When one impact of a neutral 50 eV Ar atom on tetragonal α-cristobalite SiO$_2$(101) with a surface OCH$_3$ coverage of 4.9 per nm² (incident along the normal, on a line that passes 2.00 Å from H 1.9 Å above the top and 1.51 Å from H 0.6 Å above the top, slab at 0 K) is calculated with r²SCAN molecular dynamics (remark: one trajectory, not a mean), the closest-approach distance r$_{min}$ of the projectile to any carbon atom is 2.43 angstrom, the closest-approach distance r$_{min}$ of the projectile to any hydrogen atom is 1.72 angstrom, the closest-approach distance r$_{min}$ of the projectile to any oxygen atom is 1.69 angstrom, the closest-approach distance r$_{min}$ of the projectile to any silicon atom is 1.47 angstrom, the energy of the most energetic Si recoil in the target is 6.93 eV and the energy of the most energetic O recoil in the target is 5.91 eV.